[TASK] H interstitial near the Al₂O₃/GaN(0001) interface, 2.5 Å into the GaN from interface 1, the Ga face, (0001), of GaN against Al2O3, bonded to 1 N at charge +1, bonded to 2 Ga at charge -1 (remark: one site in one model; shallow levels aren't counted; its depth differs with its charge): stable defect charge at EF − EV = 0, with EV that of GaN = 1 e, stable charge state for the Fermi level at the GaN conduction band minimum = -1 e
[HSE06 on r2SCAN+rVV10 geometries] unsupported (100) nanosheet comprising 2 cationic layers of orthorhombic Pca21-Hf₀.₅Zr₀.₅O₂, polar axis c, Hf and Zr in alternate planes, with 2 × (O replaced by 2 F) on each face per 26 Å² cell (remark: not checked against measurements; the k-mesh can miss a band edge): bulk-referenced electron affinity (positive polarization face) = 4.93 eV, electron affinity of the P− face measured from the bulk EC = 4.88 eV
[r2SCAN meta-GGA] amorphous mixed oxide of indium, gallium and zinc in the atomic proportions 2:2:1, O atom (neighbours In at 2.08 Å (which has 6 O), In at 2.13 Å (5 O), In at 2.14 Å (6 O), In at 2.55 Å (6 O); 2.46 Å from the defect) at interstitial H (charge -1; as H on metal; nearest metals In at 1.9 Å, In at 2.0 Å, Ga at 2.8 Å, Ga at 3.0 Å and In at 3.3 Å) (remark: not checked against measurements; a learned potential made the glass; usually not the lowest form at this charge; without the cell's charged background, about 0.2 eV higher per unit of positive charge; with the core hole its sign may differ): O 1s binding energy shift in the initial-state approximation, relative to the O mean in the pristine film = -0.64 eV, initial-state chemical shift of the O 1s XPS binding energy from the same atom's defect-free value = -0.40 eV
[HISS] monoclinic HfO₂ (space group P2₁/c), Se substitutional on O, on the O site with 3 Hf neighbours at a mean 2.08 Å, net spin 0 μB at charge +2 and 1 μB at charge +1 (remark: it has rearranged away from the named sites; one charge is never the lowest (negative U)): mass-weighted structural difference ΔQ = (Σ mi ΔR_i²)^½ between charge states +2 and +1 = 4.86 amu^½ Å, largest single-atom relaxation between charge states +2 and +1 = 0.36 angstrom